With r²SCAN, we obtain for PrGeSi in Imma a shear modulus of 21 GPa and a Young's modulus of 58 GPa.